| formula | space group | theory | result |
|---|---|---|---|
| rhombohedral AgRhS2 | R-3m | SOGGA | reciprocal of the direction-averaged inverse hole effective mass 0.870 m0; G_Hill 24.39 GPa; aggregate Young's modulus Y (VRH) 68.00 GPa; elastic modulus C11 137.2 GPa; elastic modulus C12 64.40 GPa |
| cubic RuRh7 | Fm-3m | PET-OMAD-S (machine-learned potential) | G_Hill 182.5 GPa; aggregate Young's modulus Y (VRH) 450.3 GPa; elastic modulus C11 484.2 GPa; elastic modulus C12 180.2 GPa; elastic modulus C44 206.3 GPa; ν_VRH 0.233 |